Within DFT-HSE06, PbHg₂MgTe₃S (P1, No. 1) (remark: doubtful: it includes the strain energy of another functional's geometry) is found to have a formation energy referenced to the I4̄ phases of PbHg₂MgTe₄ and PbHg₂MgS₄ of 9.750 meV/atom.